Computed values

Cs2Sb [Pnma, #62] | r2SCAN+rVV10 | electron effective mass m*: 0.47 mₑ
GaLa3O [P4/mmm, #123] | r²SCAN | La–O nearest-neighbor distance: 2.43 Å | La–Ga nearest-neighbor distance: 3.22 Å